DFT results

[DFT-HSE06] germanium-I, O_i-N_Ge associate, spin magnetic moments of 0 and 1 μB in charge states +1 and 0, respectively: transition level above valence band (+1/0) = 0.26 eV, transition level below conduction band (+1/0) = 0.54 eV
[r²SCAN+rVV10 with HSE06 band edges] paraguanajuatite (bismuth triselenide), C_Se, at the 6c position, 3 × Bi at ⟨d⟩ = 2.85 Å (remark: spin-orbit coupling matters here, and is left out; a charge may not be stable; this method missed its lab check): transition level above valence band (-1/-2) = 0.64 eV, transition level below conduction band (-1/-2) = 0.17 eV
[r²SCAN+rVV10 + spin-orbit coupling] Zr_Mo–H_ad complex in free-standing monolayer 2H-MoSe2 (remark: the same atoms are lower as another defect; such values missed their lab check): transition level above valence band (0/-1) = 0.47 eV, transition level below conduction band (0/-1) = 0.99 eV, transition level relative to the vacuum level (0/-1) = -5.01 eV
[DD-RSH-CAM] α-TeO2 (P41212), Li on Te's site (remark: the host's gap may be too wide): transition level above valence band (-1/-3) = 1.92 eV, transition level below conduction band (-1/-3) = 3.05 eV
[r²SCAN with HSE06 band edges] tetragonal InAlP2 (P-4m2, No. 115), As_Al: transition level above valence band (+2/+1) = 0.62 eV, transition level below conduction band (+2/+1) = 1.64 eV, transition level above valence band (+1/0) = 1.04 eV, transition level below conduction band (+1/0) = 1.23 eV, transition level above valence band (0/-1) = 2.06 eV, transition level below conduction band (0/-1) = 0.20 eV
[HSE06 + a hydrogenic model with r²SCAN's band mass] cubic MgZn7Se8 (F-43m, No. 216), Ga_Zn, ordered alloy, 24g site, 4 Se neighbours at a mean 2.46 Å (remark: the host's gap may be too narrow; this method missed its lab check): transition level above valence band (+1/0) = 2.47 eV, transition level below conduction band (+1/0) = 0.02 eV
[DFT-HSE06] tetragonal PbTiO3 (P4mm), Ir on Pb's site (remark: spin-orbit coupling matters here, and is left out; less sure for a partly filled d or f shell; the host's gap is unsure): transition level above valence band (+2/+1) = 0.68 eV, transition level below conduction band (+2/+1) = 2.43 eV, transition level above valence band (+1/0) = 1.08 eV, transition level below conduction band (+1/0) = 2.03 eV, transition level above valence band (0/-1) = 1.42 eV, transition level below conduction band (0/-1) = 1.69 eV
[DD-RSH-CAM] monoclinic BiSbTe3 (P2/m, No. 10), H_i, ordered alloy (remark: an unsure finite-size correction; a charge may not be stable; a lower state may be missing; spin-orbit coupling matters here, and is left out; this method missed its lab check): transition level above valence band (+1/-1) = 0.42 eV, transition level below conduction band (+1/-1) = 0.05 eV